DFT results

PBEsol ΔSCF on r2SCAN+rVV10 geometries run on (101) face of alpha-cristobalite SiO2 carrying 4.9 hydroxyls per square nanometre as single silanols, surface Si atom (bonded to 3 O, and to F of the adsorbate; 1.8 Å below the adsorbate-free surface's top heavy atom) beside reacted GeF4 (split into F3GeHO (with OH from the slab, with no bond to the surface) and F (on Si)), adsorption density 0.61 nm⁻² (remark: its lab check passed, but had no case like this; other products may be lower) finished: core-level Si 2p3/2 binding energy (from the vacuum level of the adsorbate-free surface, calibrated to one measured line) = 108.84 eV, core-level Si 2p3/2 binding-energy shift (relative to the substrate's own line) = 0.43 eV